Calculated properties

According to rMS-RPBEl, the (11-20) surface of RbCrF6 (space group R-3) (slab thickness = 7.5 Å) has a theoretical energy gap of 0.6 eV.
According to r2SCAN, a (100) slab of LaZnGa3 (around 9 angstroms thick, outermost gallium swapped out for thallium) has an E_vac − EF of 3.9 eV.
At the PBEsol level, Bi substituting for Pb (site 2 of 2) in LiIrPb2O6 (space group R3) (1 in 8) shows an average DOS within approximately ±0.4 eV of the Fermi level of 0.390 states/eV per atom.
According to HSE06, the O(N) defect (site 1 of 3) in Zr7C2N5 (space group P-1) (1 out of 10) has a ΔE_sub of -1.6 eV.
At the HSE06 level, YVO4 (space group Cmcm) shows a theoretical largest energy gap near the Fermi level of 4.988 eV and a theoretical energy separation between the highest filled and lowest empty states of 4.988 eV. Experiment gives YVO4 (I41/amd) a band gap of 3.7 eV (phosphor host, Eu activated).
At the r2SCAN+SOC level, the Sb(Sn) defect (site 2 of 3) in La2PdCu3Sn4 (space group C222) (1 out of 12) shows an average DOS within approximately ±0.4 eV of the Fermi level of 0.410 states/eV per atom.
According to PBEsol, the As(Ga)⁰ defect (site 2 of 2) in GaBAs2 (space group Fmm2) (supercell of 32 atoms) has a theoretical largest energy gap near the Fermi level of 0.424 eV and a theoretical energy separation between the highest filled and lowest empty states of 0.424 eV.
According to HSEsol, the (11-20) surface of LaIrZn (space group P-6m2) (slab thickness = 4.3 Å) has an E_vac − EF of 2.9 eV.